r2SCAN gives Zn impurity in Al3 Sc1 (space group No. 221) (rich limits set by the pure elements or spontaneous vacancies, ignoring other compounds) (remark: this method missed its lab check) an activation energy for Al-vacancy-mediated diffusion at equilibrium under Al-rich conditions, referenced to the most stable site of 2.62 eV and a Q (V_Al mechanism, equilibrium, Sc-rich, from the most stable site) of 1.96 eV.
optB86b-vdW on r2SCAN geometries gives dissolved Rh in CuAl2 (space group I4/mcm) (rich limits set by the pure elements or spontaneous vacancies, ignoring other compounds) (remark: the same calculation in r2SCAN missed its lab check; this route is in doubt) a Q (V_Al mechanism, equilibrium, Cu-rich, from the most stable site) of 2.65 eV and an activation energy for Al-vacancy-mediated diffusion at equilibrium under Al-rich conditions, referenced to the most stable site of 3.61 eV.
RPBE on r2SCAN geometries predicts that Ge impurity in Al3 Ti1 (space group No. 139) (rich limits set by the pure elements or spontaneous vacancies, ignoring other compounds) (remark: the same calculation in r2SCAN missed its lab check; this route is in doubt) has a Q (V_Al mechanism, equilibrium, Ti-rich, from the most stable site) of 2.57 eV and an activation energy for Al-vacancy-mediated diffusion at equilibrium under Al-rich conditions, referenced to the most stable site of 3.09 eV.